Calculated properties

| Compound | Method | Remark | κ<sub>AF</sub> at room temperature [W/mK] | Thermal diffusivity D at room temperature [mm²/s] |
|---|---|---|---|---|
| amorphous Ge37In20Se43 | r2SCAN+rVV10 | a learned potential made the glass; this method failed its lab check; its conductivities tend to be low | 0.225 | 0.149 |
| a-Ta<sub>2</sub>O<sub>5</sub>-Bi<sub>2</sub>O<sub>3</sub> (molar ratio 61:39) | r2SCAN+rVV10 | a learned potential made the glass; this method failed its lab check; its conductivities tend to be low | 0.603 | 0.277 |
| a-S<sub>39</sub>Sb<sub>38</sub>Ge<sub>23</sub> | r2SCAN+rVV10 | a learned potential made the glass; this method failed its lab check; its conductivities tend to be low | 0.173 | 0.122 |
| amorphous Sb54Te46 | r2SCAN+rVV10 | a learned potential made the glass; this method failed its lab check; its conductivities tend to be low | 0.171 | 0.146 |
| a-C<sub>48</sub>B<sub>26</sub>N<sub>26</sub> (ρ = 2.574 g/cm³) | r2SCAN+rVV10 | a learned potential made the glass; this method failed its lab check; its conductivities tend to be low | 1.80 | 0.876 |
| a-ZnO-SnO<sub>2</sub>-Al<sub>2</sub>O<sub>3</sub> (molar ratio 70.5:25.9:3.6) | r2SCAN+rVV10 | a learned potential made the glass; this method failed its lab check; its conductivities tend to be low | 0.795 | 0.297 |
| a-In<sub>2</sub>O<sub>3</sub>-ZnO (40 mol% ZnO, balance In<sub>2</sub>O<sub>3</sub>) | r2SCAN+rVV10 | a learned potential made the glass; this method failed its lab check; its conductivities tend to be low | 0.803 | 0.318 |
| a-In<sub>2</sub>O<sub>3</sub>-WO<sub>3</sub>-ZnO (molar ratio 55:24.8:20.2) | r2SCAN+rVV10 | a learned potential made the glass; this method failed its lab check; its conductivities tend to be low | 0.716 | 0.294 |